gas-phase reaction Zr(NiPr2)(OMe)3 → Zr(OMe)3 + NiPr2 by PBE0-D3(BJ) (remark: not checked against measurements) -> bond dissociation enthalpy at 298 K 340.8 kJ mol⁻¹, entropy of reaction at 298 K and 1 bar 193 J/(mol K)
gas-phase reaction Pb(NH2)2 → Pb(NH2) + NH2 by r2SCAN-D4//PBE0-D3(BJ) (remark: not checked against measurements) -> bond dissociation enthalpy at 298 K 243.3 kJ mol⁻¹
gas-phase reaction W(OH)5 → W(OH)4 + OH by ωB97M-V//PBE0-D3(BJ) (remark: not checked against measurements) -> bond dissociation enthalpy at 298 K 392.3 kJ mol⁻¹, free energy change ΔG for the reaction at 298 K, 1 bar 348 kJ mol⁻¹, free energy change ΔG for the reaction at 500 K, 1 bar 316 kJ mol⁻¹, free energy change ΔG for the reaction at 700 K, 1 bar 284 kJ mol⁻¹
the gas-phase reaction GaH3(thf) → GaH3 + THF, thf: tetrahydrofuran by ωB97M-V//PBE0-D3(BJ) (remark: this method missed its lab check) -> bond dissociation enthalpy at 298 K 68.6 kJ mol⁻¹, free energy change ΔG for the reaction at 298 K, 1 bar 30 kJ mol⁻¹, free energy change ΔG for the reaction at 500 K, 1 bar 2 kJ mol⁻¹, free energy change ΔG for the reaction at 700 K, 1 bar -24 kJ mol⁻¹